DFT results

DFT (r2SCAN) run on FeIr₂ (#12) finished: closest Fe–Ir contact distance = 2.62 Å
DFT (r2SCAN) run on MgRh₂IrB (#123) finished: absorptive part of the interband relative permittivity at 0.5 eV = 27, absorptive part of the interband relative permittivity at 0.75 eV = 28, absorptive part of the interband relative permittivity at 1 eV = 23, absorptive part of the interband relative permittivity at 1.25 eV = 16, absorptive part of the interband relative permittivity at 1.5 eV = 20, absorptive part of the interband relative permittivity at 2 eV = 28
DFT (r2SCAN) run on Ag₄HfF₁₀ (#87) finished: closest Hf–F contact distance = 2.12 Å, closest Ag–F contact distance = 2.29 Å
r²SCAN+rVV10 run on K₂HgZnBr₆ (#146) finished: mean atomic volume = 32.5 A^3/atom
DFT (r2SCAN) run on Sr6Ga2N (P21/c) finished: electric field gradient Vzz at Ga = -8.14 ×10²¹ V/m², asymmetry parameter of the electric field gradient at Ga = 0.16, magnitude of CQ(Ga) = 33.6 MHz, maximum gallium nuclear quadrupole resonance (NQR) frequency = 16.9 MHz, electric field gradient Vzz at N = -0.47 ×10²¹ V/m², asymmetry parameter of the electric field gradient at N = 0.90
DFT (r2SCAN) run on La₂CoGa₄Sn₂ (#139) finished: density of states at the Fermi energy = 0.39 per eV per atom
r²SCAN+U run on Rb₂KPuBr₆ (#14) finished: formation energy = -2.03 eV atom⁻¹
DFT (r2SCAN) run on LaAu3F12 (R-3c) finished: n-type DOS effective mass = 16 m₀, effective density of states in the conduction band at 300 K = 1.6e+21 cm^-3, energy of the next conduction band above the lowest one = 0.00 eV, hole eff. mass = 14 m₀, hole DOS effective mass = 14 m₀, effective valence band density of states (300 K) = 1.3e+21 cm^-3